At the RPBE ΔSCF on r²SCAN+rVV10 geometries level, a surface Ta atom (bonded to 5 N, and to Cl of the adsorbate; 0.6 Å below the adsorbate-free surface's top heavy atom; one of 2 alike) beside intact adsorbed BCl3 on adsorbate-free cubic-phase TaN(100) with structural distortion (coverage 0.65 per nm²) (remark: its lab check passed, but had no case like this; the thin slab distorts; the surface is metastable, as it has a lower form; the slab is probably too thin, so it may be 0.4 eV off; a bond of the surface opens) shows an E$_B$(Ta 4f7/2) − E$_B$(substrate Ta 4f7/2) of -0.18 eV.